Computed values

compound & symmetry & functional & calculated smallest direct gap [eV] & experiment \\
\hline
lead fluoride PbF$_2$ & P4$_1$2$_1$2, #92 & DFT (r2SCAN) & 4.800 & PbF2 (CaF2 type, Fm-3m): band gap 5.0 eV (approximate) \\